KPdVO4 (C2/m), (001) surface, slab: large
functional: the study of adsorption in HSE06 (starting from r2SCAN+rVV10's structures)
adsorption energy of H by HSE06: 0.07 eV